DFT results

Q: What does harmonic transition-state theory on r²SCAN+rVV10//rev-vdW-DF2 give for cyclo[C(CH3)(SiCl2)CHCHCHCH]* → cyclo[C(CH3)(SiCl)CHCHCHCH]* + Cl* on the Si-terminated ZrSi2(021) surface (axes c < a < b) (remark: the same calculation in rev-vdW-DF2 missed its lab check on barriers)?
A: The log10 of the forward rate constant in s⁻¹ (200 °C) is 7.0, the log10 of the forward rate constant in s⁻¹ (300 °C) is 7.9, the log10 of the forward rate constant in s⁻¹ (400 °C) is 8.6 and the log10 of the backward rate constant in s⁻¹ (300 °C, per site at unit coverages) is 2.9.

Q: What does r²SCAN+rVV10 with PBEsol's Born charges and ε∞ give for Mg/Sb co-substituted rutile TiO2 (2 Mg and 4 Sb per 12 f.u., each replacing one Ti) (lowest arrangement found, stress-free, space group Pmmn, the ideal rutile cell's axes a ≤ b, single domain at 0 K and fixed strain) (remark: this method missed its lab check; undoped rutile TiO2 comes out much too soft)?
A: The mean static permittivity is 29.0, the static permittivity along a is 32.8, the static permittivity along b is 32.8 and the static permittivity along c is 21.2.

Q: What does DFT-PBEsol give for perovskite BaTiO3 with 1 La for Ba and 1 N for O in 8 formula units (lowest arrangement found, stress-free, space group Cm, pseudocubic axes a ≤ b ≤ c) (remark: the same calculation in PBEsol on the r2SCAN+rVV10 structure missed its lab check)?
A: The optical permittivity along a is 6.34, the optical permittivity along b is 6.34 and the optical permittivity along c is 6.36.

Task: estimate the r²SCAN+rVV10 result for a gain peak (mostly the antisymmetric C-H stretch of CH3 bonded to Sn) in the infrared difference spectrum (after less before, reacting groups only, field normal to the surface, 20 cm-1 line width) of the step O-SnMe3* + H2O → O-SnMe2(OH)* + CH4 (earlier: SnMe4 binds at O-H and loses Me as CH4) on a-InGaZnO4 with 6.9 surface OH sites per nm² (1.2 nm² supercell) (remark: such values missed their lab check in r2SCAN+rVV10; one small patch, and a learned potential made the glass; the product may have lower forms).
Answer: harmonic wavenumber 3145 cm-1

Task: estimate the r²SCAN+rVV10 result for an Al adatom on bare MgO(100) (remark: this method missed its lab check on barriers).
Answer: hopping diffusion barrier in the easiest direction 0.468 eV

Task: estimate the HSE06-D3(BJ) on r²SCAN+rVV10 geometries result for one Si atom on free-standing graphene with a single C vacancy whose 3 rim atoms are replaced by N (at the top of the permeation barrier).
Answer: net spin moment 1 μB

Task: estimate the DFT (LDA) result for wz-Al0.75Sc0.25N containing substitutional C and O at anion-site fractions of 2.08% and 2.08%, respectively (σ = 0, Al36Sc12CN46O SQS (one configuration), homogeneous P reversal, wurtzite → h-BN-like → inverted wurtzite) (remark: the same calculation in r2SCAN+rVV10 missed its lab check; real films switch at far lower fields).
Answer: intrinsic coercive field from the path's steepest slope (forward) 12.0 MV/cm and intrinsic coercive field from the path's steepest slope (backward) 11.8 MV/cm

Task: estimate the DFT-PBEsol result for Sb5 supported on trimethylsilylated α-cristobalite SiO2(101) with OSiMe3 and OH surface densities of 2.4 and 2.4 nm⁻², respectively (best structure from the search, no reaction with the substrate) (remark: the same calculation in r2SCAN+rVV10 missed its lab check; an atom lies within the surface).
Answer: binding energy per atom against free atoms (positive if bound) 2.48 eV and energy to split into adsorbed clusters of 3 and 2 atoms 2.61 eV